RbInI₄O₁₂ (C2)
functional: PBEsol
volume: 17 Å3/atom

NbPt (Pm3̄m)
functional: WC
589 nm reflectivity: 68.27 %
real refractive index (589 nm): 1.186
extinction coefficient k at 589 nm: 3.189
real refractive index (193 nm): 1.484
extinction coefficient k at 193 nm: 2.424

HfZrVSe6 (P3m1)
functional: PET-OMat-S (machine-learned potential)
bulk modulus B: 21 GPa

HfSnSe₄ (P3̄m1), +2% biaxial strain in the (0001) plane, other dimensions held
functional: LDA
remark: doubtful: the gap is so narrow that the bands may be crossed or inverted
calculated energy gap: 0.1 eV